According to harmonic transition-state theory on optB88-vdW//rev-vdW-DF2, the reaction HCHO* → CH2* + O* on Si/Ti-terminated Ti5Si3(0001) (remark: the same calculation in rev-vdW-DF2 missed its lab check on barriers; the program warned about an electronic state; an adsorbed atom has sunk below the surface) has a log10 kb (s⁻¹ per site, unit coverages) at 300 °C of -16.7.
At the PBEsol (partly with r²SCAN force constants) + T-matrix and Boltzmann transport level, Br on As's site in zinc-blende InAs (F-43m) (charge +2, no free-carrier scattering, 1e20 defects/cm³, 300 K, relaxation-time approximation) (remark: the same calculation in r2SCAN missed its lab check on dopants that give free carriers; the defect's scattering is probably a little low; the host's gap nearly or wholly closes in this functional) shows a phonon frequency at 50% cumulative lattice thermal conductivity of 0.81 THz and a phonon MFP at 50% thermal conductivity accumulation of 340 nm.
According to rev-vdW-DF2, an ordered monolayer of the phosphonic acid C8H19O3P (R-PO(OH)2 → RPO3H* + ½ H2, R = octyl) on bare Pd(111) (4.36 molecules per nm², 2 per cell) (remark: this kind of calculation missed its lab check; r2SCAN+rVV10's magnetism here may be an artefact; such changes were mostly too negative) has a WF shift vs. uncoated substrate of -1.35 eV.
At the r²SCAN + T-matrix level, Ga-site Ta in ZnInGaO4 (R3m) (ordered cell, defect charge +2) (remark: not checked against measurements; the defect's scattering is probably a little low; a charged defect's resonance can depend on the cell's size; the real, disordered material conducts heat much less well) shows a ν_res, lowest resonant scattering frequency of phonons, sharp or broad, from phase shifts of 3.0 THz.
According to r²SCAN on HSE06 geometries, a Si vacancy defect paired with Ge-site Sn in zinc blende Si0.5Ge0.5 (an ordered alloy, charge -1, spin 1/2, about Cs symmetry, nucleus: Sn with 3 Si at 2.73 Å and 3 Ge at 2.94 to 3.02 Å, part of the defect, 3.02 Å from the atom with the most spin) (remark: sensitive to the k-mesh; rough, as it's sensitive to the k-mesh; the isotropic part lacks core polarization) has an isotropic ¹¹⁹Sn hyperfine coupling constant A_iso of 180 MHz and an anisotropic ¹¹⁹Sn hyperfine coupling constant b (A∥ = a + 2b) of -23.3 MHz.
According to binary-encounter-Bethe (BEB) theory on G0W0 levels//ωB97X-D3(BJ), gaseous Ir(NH2)3 (name: triamidoiridium) (remark: not checked against measurements) has a total ionization cross section at an incident electron energy of 50 eV of 16.7 Å², a total ionization cross section at an incident electron energy of 70 eV of 17.4 Å², a total ionization cross section at an incident electron energy of 100 eV of 16.8 Å², a total ionization cross section at an incident electron energy of 200 eV of 13.3 Å², a total ionization cross section at an incident electron energy of 500 eV of 7.85 Å² and a total ionization cross section at an incident electron energy of 1000 eV of 4.76 Å².
According to rev-vdW-DF2, a 1T-SnS2-monolayer-supported Bi6 cluster (lowest-lying isomer found, unreacted with the support) (remark: the same calculation in r2SCAN+rVV10 missed its lab check; the intact adatom is only metastable) has a −E_form per atom of the adsorbed cluster, relative to isolated adatoms (positive = stable) of 1.04 eV and a reaction energy for cluster(N) → cluster(N−1) + isolated adatom, all adsorbed of 0.96 eV.
At the r²SCAN+rVV10 with HSE06 band edges level, Mg-site Ag in ordered Mg0.5Zn0.5Se (P-4m2) (ordered alloy, at the chemical-potential limit that minimizes the defect formation energy, μ_Ag = -0.15 eV and μ_Mg = -2.88 eV referenced to the elements) (remark: not checked against measurements) shows a ΔEf(q = -1) with the Fermi energy at the VBM of 1.86 eV and a formation energy with the Fermi level at midgap of 0.39 eV.
According to r²SCAN+rVV10, Mg and Zr co-doped wurtzite AlN (8.33% and 8.33% of cation sites, respectively) ((0001) thin film, in-plane biaxial strain 0%, one Al40Mg4Zr4N48 quasirandom supercell, homogeneous ferroelectric switching along the path through the planar h-BN-like configuration) has an average anion displacement relative to the cations of 1.131 Å and a path-averaged effective charge of an anion of -2.98 e.
At the r²SCAN with semicore states level, an O atom (bonded to 4 Zn at 1.88 to 1.98 Å) in amorphous In-Zn oxide (In:Zn = 1:3) (defect-free, quenched sample 6) (remark: such values missed their lab check; a learned potential made the glass) shows a C_Q (e²qQ/h) of ¹⁷O of 1.09 MHz.
According to RPBE ΔSCF on r²SCAN+rVV10 geometries, a Si atom (bonded to 2 H, and to 4 Mo of the surface) of intact adsorbed SiH2 on adsorbate-free Mo (110) facet (surface coverage 0.89 nm⁻²) (remark: its lab check passed, but had no case like this; at best metastable, as a reacted form is lower) has a binding energy of the Si 2p3/2 photoemission line (zero at the Fermi level, calibrated using one measured line) of 99.19 eV.
At the PW6B95-D3(BJ)//ωB97X-D3(BJ) level, the gas-phase protolysis MoO2(acac)2 + HI → MoO2(acac)I + Hacac (Hacac: acetylacetone (enol), acac: acetylacetonate) (remark: the same calculation in ωB97M-V missed its lab check on transition metals' reaction enthalpies) shows a ΔrH(298 K) of 12.6 kJ mol⁻¹.
At the rev-vdW-DF2 level, the band of the rock of CH3 bonded to Si (mixed with the antisymmetric Si-C stretch of CH3 bonded to Si; motion of the slab's own bonds; the 2nd highest in wavenumber of 3 such; 5 modes per cell) at the reacting site after the step O-H* + HfCl4 → O-HfCl3* + HCl on α-cristobalite SiO2(101) with 2.4 OSiMe3 and 2.4 OH per nm² (1.6 nm² cell) (remark: not checked against measurements; one of several forms of this termination; the product may have lower forms; less sure, as it couples to atoms that were held) shows an out-of-plane IR intensity per cell of 36 km/mol.
At the rev-vdW-DF2//r²SCAN+rVV10 level, the removal of one surface atom as AsBr3(g) on HBr-adsorbed GaAs(110) (surface density 6.7 HBr nm⁻², no preadsorbed species) (A = 1.35 nm² per surface cell) (remark: not checked against measurements; a rebuilt layer, which a real surface needn't reach; an upper bound) shows a removal energy of the most easily removed site found, with surface species providing any ligands of 3.35 eV.
At the DFT (PBEsol) level, a (001)-oriented SrTiO3/CaTiO3 perovskite superlattice (3 and 1 cation planes in turn, stress-free, space group Pmc21, pseudocubic axes a ≤ b, single domain at 0 K and fixed strain) (remark: the same calculation in r2SCAN+rVV10 missed its lab check; the cell is polar, so this may be a frozen ferroelectric's response; omits the quantum motion that keeps real SrTiO3 non-polar) shows a k value normal to the layers between fields of ±1 MV/cm of 210, a P(1 MV/cm) − P(0) normal to the layers of 18.54 μC/cm2 and a volumetric energy density on charging to 1 MV cm⁻¹ perpendicular to the layer planes of 6.10 J/cm³.
At the r²SCAN-D4/SMD//B3LYP-D4 level, the aqueous-phase Si-Si bond-breaking reaction of HF with Si(OH)3-Si(GeH3)3 (a model compound for SiGe) (associative pathway, 3 additional explicit waters, etchant concentration 1 mol/L) (remark: this method missed its lab check; the change with temperature is unreliable) shows a base-10 logarithm of the per-bond Eyring rate in s⁻¹ at 80 °C and an etchant concentration of 1 mol L⁻¹ of 3.2.
According to r²SCAN+rVV10, a supported 3-atom Zn cluster on hydroxylated m-HfO2(-111) bearing 2.3 terminal and 2.3 bridging OH groups per square nanometre (lowest-lying isomer found, unreacted with the support) (remark: this method missed its lab check) has a −E_form per atom of the adsorbed cluster, relative to isolated adatoms (positive = stable) of 0.08 eV, a reaction energy for cluster(N) → cluster(N−1) + isolated adatom, all adsorbed of 0.15 eV, an energy per atom relative to the bulk metal of 1.13 eV and an energy released per atom on forming the adsorbed cluster from free gas-phase atoms (positive if exothermic) of 0.56 eV.
At the r²SCAN+rVV10//rev-vdW-DF2 level, chd adsorbed on Rh(111) precovered with 6.0 Cl per nm² (1.01 nm² cell, chd: 1,3-cyclohexadiene) (remark: the same calculation in rev-vdW-DF2 missed its lab check on clean surfaces; the slab's lower magnetic state isn't used) shows an adsorption energy E_ads (negative = bound) of -1.48 eV and a change in adsorbate binding energy from the clean surface (positive = weakened, negative = strengthened) of 1.33 eV.
According to RPBE//rev-vdW-DF2, the reaction Ir(MeCp)(cod)* → Ir(MeCp)* + cod* on Ir(111) precovered with 0.6 (MeCp) per nm² (1.61 nm² cell, cod: 1,5-cyclooctadiene) (remark: DFT didn't follow the whole path; the reactant is unbound in this method, so this means little) has an ETS − EIS, with the adsorbed reactant as initial state of 2.53 eV.
At the optB88-vdW//rev-vdW-DF2 level, Al(CH3)2 adsorbed on the mixed aluminum/rhodium-terminated (110) face of RhAl already covered with 7.9 CH3 species per square nanometer (lateral cell area: 1.01 nm²) (remark: the same calculation in rev-vdW-DF2 missed its lab check on clean surfaces) shows a formation energy (reference species: Al(s), CH4(g), H2(g)) of 1.03 eV and a change in adsorbate binding energy from the clean surface (positive = weakened, negative = strengthened) of 1.23 eV.
At the DFT (PBEsol) level, 2D Si2STe (SnS prototype), top Si+S, bottom Si+Te (with the polar displacement turned along the zigzag axis, on the polar form's lattice) (remark: not checked against measurements; the gap closes away from the polar form, so it's sensitive to the k-mesh; the gap closes, so it's sensitive to the k-mesh) shows an energy difference ΔE relative to the polar phase of 145.03 meV per 4-atom cell.
At the HSE06 on r²SCAN geometries level, interstitial As at the Frank partial of interstitial type in Si (Fd-3m) (Burgers vector 1/3⟨111⟩, line along ⟨110⟩, fault plane (111), core structure: 5/7 ring, with every atom fourfold, one defect per 15.4 Å of line) (remark: not checked against measurements) shows a lowest-formation-energy charge state in the dislocation core, EF at midgap of 1 e, an equilibrium charge state q in the bulk for EF = E_VBM + Eg/2 of 0.00 e, a charge transition level ε(+1/0) at the dislocation core, relative to the bulk VBM of 0.71 eV, a bulk defect level (+3/0) above Ev of 0.36 eV and a bulk defect level (0/-1) above Ev of 0.81 eV.
According to optB86b-vdW, a bilayer of BiTeBr (Te-Bi-Br from the bottom) midway between AbC AbC and AbC BcA stacking (sites lettered from the bottom, anions in capitals) (remark: not checked against measurements) has a potential step (top vacuum minus bottom vacuum) of -1548.0 mV.
At the r²SCAN+rVV10 level, monoclinic (P21/c) Hf0.5Zr0.5O2 with Sr on 3.12% of the cation sites, compensating vacancies on 1.56% of the O sites and uncompensated vacancies on 3.12% of the O sites (stress-free, one quasi-random Zr16Hf15SrO61 cell) shows a Z*(Sr), mean of 2.53 e, a Z*(Hf), mean of 5.14 e, a Z*(Zr), mean of 5.04 e and a Z*(O), mean of -2.63 e.